[r2SCAN with HSE06 band edges] monoclinic lanthanum orthovanadate, Cl at the O position (Cl_O), site 4e at 0.34 0.61 0.02: zero phonon line (hole capture at charge 0) = 3.38 eV, relaxation energy (hole capture at charge 0) = 0.96 eV, mean phonon energy (hole capture at charge 0) = 73 meV, lower bound on the Huang Rhys factor (hole capture at charge 0) = 13.1, classical barrier to nonradiative capture (hole capture at charge 0) = 1.52 eV, emission peak if radiative (hole capture at charge 0) = 2.42 eV
[r2SCAN+rVV10 with HSE06 band edges] Pt₂SnS₆ (space group C2/m), Al at the Sn position (Al_Sn) (remark: further charges may be stable): unpaired electrons (charge 0) = 1, unpaired electrons (charge -1) = 0.00
[r²SCAN] Pt₂CuAl (space group P4/mmm), (100) surface, outermost layer PtAl, subsurface PtCu: work function = 4.9 eV
[r2SCAN+rVV10 with HSE06 band edges] AgMg₂AlTe₄ (space group I-42m), antisite Ag on the Mg sublattice (Ag_Mg) (remark: further charges may be stable): transition level above valence band (0/-1) = 0.66 eV, transition level below conduction band (0/-1) = 2.02 eV
[r²SCAN] Sr3Cu2Cd2As4 (space group P-3m1), neutral As vacancy, site 2d at 1/3 2/3 0.38, As-rich: formation energy = 2.7 eV
[r²SCAN] Mg₆In₅Sn (space group Immm), (100) surface, outermost layer Mg₆In₅Sn, subsurface Mg₆In₅Sn: tensile surface stress averaged over directions = 1.6 N/m
[r2SCAN+rVV10] Nb₃SBr₆Cl (space group P3m1): calculated layer band gap = 1.02 eV
[r2SCAN+rVV10] Pd(AsF₆)₂ (space group P-1), (01-2) surface, outermost layer 2 F, subsurface 4 F, from the bulk band edges: electron affinity = 7.5 eV